Computed values

| Compound | System | Method | Remark | Result |
|---|---|---|---|---|
| Ru(0001) (clean surface) | tricarbonyl(2,3-dimethylbutadiene)ruthenium adsorbed on a full inhibitor layer of (dimethylamino)trimethylsilane (bound by SiMe3(NMe2) → SiC5H14N* + ½ H2; 1.9 per nm²), less one molecule per cell,, lateral cell area: 1.57 nm² | r2SCAN+rVV10 | - | nearest-neighbour distance from the molecule's C to surface Ru 1.92 Å; z(Ru, precursor) − z(top heavy atom, undisturbed layer) -2.3 Å; net charge of the adsorbed molecule by Bader charge analysis -1.54 e |
| AlN(0001), with NH2 on three in four of the top Al atoms and NH3 on the rest, carrying the product of Ru(tmm)(CO)3 → Ru(tmm)(CO)2* + CO | reaction Ru(tmm)(CO)2* + H2 → Ru(tmm)(CO)(H2)* + CO, 1.00 nm² cell, gas at 10 Pa | transition-state theory on ωB97M-V//r2SCAN+rVV10 | not checked against measurements; the adsorbed and transition states count from slightly different forms of the surface; the polar slab has an unscreened field; the precursor's own reaction is doubtful; the reference surface relaxed to a lower form; with estimated vibrations | log10(net TOF / s⁻¹) at 150 °C, without competing reactions -22.4; log10(net TOF / s⁻¹) at 250 °C, without competing reactions -17.4; log10(net TOF / s⁻¹) at 350 °C, without competing reactions -14.0; log10(net TOF / s⁻¹) at 450 °C, without competing reactions -11.5 |